DFT results

Compound & Symmetry & Case & Functional & Remark & Result \\
\hline
trigonal Cu$_{4}$Zn$_{3}$Al$_{2}$ & P-3m1, No. 164 & (10-10) surface plane, 10.8 Å thick film & HSE06 hybrid DFT & - & vacuum work function 4.46 eV \\
rhombohedral In$_{8}$As$_{3}$Sb$_{5}$ & R3m, No. 160 & neutral missing In atom (site 2 of 8), supercell of 48 atoms & HSE06 hybrid DFT & doubtful & total spin magnetic moment of the cell 1.001 μ_B \\